When SrY2S4 in Cmcm is calculated with r2SCAN, the formation enthalpy is -2.45 eV per atom.
We ran r2SCAN on SrRhAsH in P4/nmm and found that its formation enthalpy is -0.87 eV per atom.
We ran r2SCAN on HgIr2O4 in No. 227 and found that its formation enthalpy is -0.55 eV per atom.
When Cs4Ag2O in No. 139 is calculated with PBE, the formation enthalpy is -0.39 eV per atom.